Simulation summary

hydroxylated α-quartz SiO2(0001) (9.7 geminal silanols/nm²), etch step (*O)SiF3 + PF3(g) → *OPF2 + SiF4(g) (PF3 breaking the last Si-O back bond; once the site has reacted with 1 HF), 1.44 nm² surface cell | RPBE//r²SCAN+rVV10 (remark: r2SCAN+rVV10 missed its lab check on barriers) | activation barrier relative to the adsorbed reactants 3.48 eV | transition-state energy relative to the separated reactants 3.66 eV | transition-state energy relative to the adsorbed products 3.47 eV | overall E_a (max. rise from any state to a later one, incl. desorption) 3.66 eV
Ge(100)-(2×1):H with one H per dimer atom, etch step (*Ge)2(*GeH)Ge(OH) + H2O(g) → (*Ge)2Ge(OH)2 + *GeH2 (H2O breaking the Ge-Ge dimer bond), 1.28 nm² surface cell | RPBE//r²SCAN+rVV10 (remark: r2SCAN+rVV10 missed its lab check on barriers) | activation barrier relative to the adsorbed reactants 1.24 eV | transition-state energy relative to the separated reactants 1.16 eV | reverse barrier height 0.83 eV